Computed values

formula, space group, functional, result, experiment
hcp Ni, -, LDA, magnetic moment 0.58 μB per atom, "Ni (fcc, Fm-3m): saturation moment per atom 0.61 μB (0 K)"
MgBi, P-6m2, PBE+D3(BJ), DOS near E_F (about ±0.2 eV) 0.522 states/eV per atom, -